Simulation summary

Q: What does PBEsol give for YCu3B2 [P6/mmm]?
A: The second-order elastic constant C33 is 210.8 GPa, the second-order elastic constant C44 is 108.7 GPa, the ħω_p (directional average) is 5.953 eV, the free-carrier plasma energy in the ab plane is 5.497 eV, the intraband plasma frequency ω_p (E ∥ c) is 6.773 eV and the ⟨ρλ⟩ (orientational average) is 8.285 10⁻¹⁶ Ω m².

Task: estimate the PBEsol result for BaTiAs2 [No. 194].
Answer: second-order elastic constant C33 126.2 GPa, second-order elastic constant C44 56.27 GPa, ν (Hill average) 0.282, longitudinal wave velocity of the polycrystalline aggregate 4.411 km s⁻¹, polycrystalline shear wave velocity 2.429 km s⁻¹ and θ_D from elastic constants 281.1 K

Q: What does PBEsol give for HfZr3V4N4 [No. 107]?
A: The second-order elastic constant C33 is 449.9 GPa, the second-order elastic constant C44 is 128.9 GPa, the ν (Hill average) is 0.250, the longitudinal wave velocity of the polycrystalline aggregate is 7.319 km s⁻¹, the polycrystalline shear wave velocity is 4.226 km s⁻¹ and the θ_D from elastic constants is 603.2 K.

Task: estimate the LDA result for AgZn2GaS4 [No. 121].
Answer: second-order elastic constant C33 106.3 GPa, second-order elastic constant C44 41.81 GPa, ν (Hill average) 0.337, longitudinal wave velocity of the polycrystalline aggregate 5.180 km s⁻¹, polycrystalline shear wave velocity 2.570 km s⁻¹ and θ_D from elastic constants 318.6 K

Q: What does PBEsol give for PdCo3GeSi3 [No. 146]?
A: The second-order elastic constant C33 is 334.9 GPa, the second-order elastic constant C44 is 81.69 GPa, the ν (Hill average) is 0.319, the longitudinal wave velocity of the polycrystalline aggregate is 6.375 km s⁻¹, the polycrystalline shear wave velocity is 3.285 km s⁻¹ and the θ_D from elastic constants is 482.2 K.

Task: estimate the HSE06 result for TiMo3C2P2 [No. 156].
Answer: second-order elastic constant C33 379.9 GPa, second-order elastic constant C44 162.6 GPa, ν (Hill average) 0.312, longitudinal wave velocity of the polycrystalline aggregate 7.403 km s⁻¹, polycrystalline shear wave velocity 3.869 km s⁻¹ and θ_D from elastic constants 558.2 K

Q: What does HISS give for AgCuAsO4 [No. 82] (remark: doubtful: it relaxed to a cell whose proportions differ from the given one's by over 8%)?
A: The second-order elastic constant C33 is 45.16 GPa, the second-order elastic constant C44 is 19.64 GPa, the largest on-site spin moment is 0.824 μ_B, the ν (Hill average) is 0.336, the longitudinal wave velocity of the polycrystalline aggregate is 4.253 km s⁻¹ and the polycrystalline shear wave velocity is 2.116 km s⁻¹.

Task: estimate the PBEsol result for Ir2TiAl4 [R-3m].
Answer: second-order elastic constant C33 303.2 GPa, second-order elastic constant C44 61.82 GPa, ν (Hill average) 0.331, longitudinal wave velocity of the polycrystalline aggregate 5.544 km s⁻¹, polycrystalline shear wave velocity 2.784 km s⁻¹ and θ_D from elastic constants 375.0 K

Q: What does SG4 give for SrAg2Al3 [No. 191]?
A: The second-order elastic constant C33 is 163.0 GPa, the second-order elastic constant C44 is 52.62 GPa, the ν (Hill average) is 0.234, the longitudinal wave velocity of the polycrystalline aggregate is 5.149 km s⁻¹, the polycrystalline shear wave velocity is 3.033 km s⁻¹ and the θ_D from elastic constants is 370.0 K.

Q: What does PBEsol give for CsRbK2OI2 [No. 107]?
A: The second-order elastic constant C33 is 22.43 GPa, the second-order elastic constant C44 is 2.20 GPa and the ν (Hill average) is 0.308.

Q: What does PBEsol give for Ti6ZrMoC4 [R3m]?
A: The second-order elastic constant C33 is 308.6 GPa, the second-order elastic constant C44 is 50.65 GPa, the ν (Hill average) is 0.334, the longitudinal wave velocity of the polycrystalline aggregate is 6.430 km s⁻¹, the polycrystalline shear wave velocity is 3.212 km s⁻¹ and the θ_D from elastic constants is 453.5 K.

Q: What does rVV10 give for Ti3S5Se [No. 146]?
A: The second-order elastic constant C33 is 44.08 GPa, the second-order elastic constant C44 is 12.49 GPa and the ν (Hill average) is 0.237.

Q: What does PBEsol give for Hf4PbGe [No. 97]?
A: The second-order elastic constant C33 is 232.9 GPa, the second-order elastic constant C44 is 90.27 GPa, the ν (Hill average) is 0.254, the longitudinal wave velocity of the polycrystalline aggregate is 4.140 km s⁻¹, the polycrystalline shear wave velocity is 2.378 km s⁻¹ and the θ_D from elastic constants is 286.6 K.

Q: What does LDA give for NiAs-type magnesium selenide [No. 194]?
A: The second-order elastic constant C33 is 150.7 GPa, the second-order elastic constant C44 is 32.62 GPa, the ν (Hill average) is 0.271, the longitudinal wave velocity of the polycrystalline aggregate is 5.236 km s⁻¹, the polycrystalline shear wave velocity is 2.933 km s⁻¹ and the θ_D from elastic constants is 359.7 K.

Q: What does PBEsol give for Mg3Al2Se6 [No. 146]?
A: The second-order elastic constant C33 is 67.56 GPa, the second-order elastic constant C44 is 13.96 GPa, the ν (Hill average) is 0.306, the longitudinal wave velocity of the polycrystalline aggregate is 3.900 km s⁻¹, the polycrystalline shear wave velocity is 2.061 km s⁻¹ and the θ_D from elastic constants is 231.3 K.

Q: What does rev-vdW-DF2 give for NaSnAs [P63mc]?
A: The second-order elastic constant C33 is 34.33 GPa, the second-order elastic constant C44 is 13.64 GPa and the ν (Hill average) is 0.249.

Task: estimate the BEEF-vdW result for Ca2SeH2 [No. 139].
Answer: second-order elastic constant C33 85.24 GPa, second-order elastic constant C44 14.29 GPa, ν (Hill average) 0.270, longitudinal wave velocity of the polycrystalline aggregate 5.017 km s⁻¹, polycrystalline shear wave velocity 2.816 km s⁻¹ and θ_D from elastic constants 359.4 K

Q: What does LDA give for TeAsF [No. 156]?
A: The second-order elastic constant C33 is 38.71 GPa, the second-order elastic constant C44 is 18.87 GPa and the ν (Hill average) is 0.312.

Q: What does PBEsol give for Mg2Lu2Zr [I4/mmm]?
A: The second-order elastic constant C33 is 74.00 GPa, the second-order elastic constant C44 is 53.19 GPa, the ν (Hill average) is 0.232, the longitudinal wave velocity of the polycrystalline aggregate is 3.807 km s⁻¹, the polycrystalline shear wave velocity is 2.249 km s⁻¹ and the θ_D from elastic constants is 255.7 K.

Task: estimate the PBEsol result for WV4C5 [P-6m2].
Answer: second-order elastic constant C33 763.8 GPa, second-order elastic constant C44 114.2 GPa, ν (Hill average) 0.287, longitudinal wave velocity of the polycrystalline aggregate 8.176 km s⁻¹, polycrystalline shear wave velocity 4.467 km s⁻¹ and θ_D from elastic constants 705.1 K

Q: What does PBEsol give for Ni4ZnAl3 [No. 123]?
A: The second-order elastic constant C33 is 209.4 GPa, the second-order elastic constant C44 is 125.4 GPa, the ν (Hill average) is 0.323, the longitudinal wave velocity of the polycrystalline aggregate is 6.248 km s⁻¹, the polycrystalline shear wave velocity is 3.197 km s⁻¹ and the θ_D from elastic constants is 470.3 K.

Q: What does PBEsol give for ScYAlN3 [P-3m1]?
A: The second-order elastic constant C33 is 428.9 GPa, the second-order elastic constant C44 is 125.1 GPa, the ν (Hill average) is 0.248, the longitudinal wave velocity of the polycrystalline aggregate is 8.565 km s⁻¹, the polycrystalline shear wave velocity is 4.959 km s⁻¹ and the θ_D from elastic constants is 731.6 K.

Q: What does rVV10 give for GeSSe [No. 156]?
A: The second-order elastic constant C33 is 35.47 GPa, the second-order elastic constant C44 is 8.54 GPa and the ν (Hill average) is 0.303.

Task: estimate the CAM-B3LYP result for BaZn2MgSi2O8 [No. 147].
Answer: second-order elastic constant C33 196.0 GPa, second-order elastic constant C44 59.94 GPa, ν (Hill average) 0.269, longitudinal wave velocity of the polycrystalline aggregate 6.690 km s⁻¹, polycrystalline shear wave velocity 3.764 km s⁻¹ and θ_D from elastic constants 549.5 K